Simulation summary

| Crystal | Symmetry | Theory | Lowest optical phonon frequency at Γ (imaginary shown as negative) [cm⁻¹] |
|---|---|---|---|
| NbWRh6 | P-3m1 | PET-OMat-S (machine-learned potential) | 81.32 |
| Ca2Pt2Ga | Immm | GGA-PBEsol | 89.86 |
| Ag2Ge4O9 | Pca21 | r²SCAN | 36.25 |
| HfGeN2O | I4mm | GGA-PBEsol | 144.8 |
| C2H3N | P21/c | rVV10 | 79.55 |
| Mn4NiGa5 | P4/mmm | PET-OMat-S (machine-learned potential) | 58.36 |
| KLuTe2 | P63/mmc | MACE-MPA-0 (machine-learned potential) | 21.42 |
| CdBi2 | P-3m1 | GGA-PBEsol | 41.63 |
| HfZr3CN2 | Imm2 | PET-OMAD-S (machine-learned potential) | 161.5 |
| HgAsSb | P3m1 | vdW-DF3-opt1 | 63.80 |
| Zr2I5Br | Amm2 | rVV10 | 41.03 |
| Sr2PdGa3 | P-6m2 | PET-MAD-S 1.6 (machine-learned potential) | 60.77 |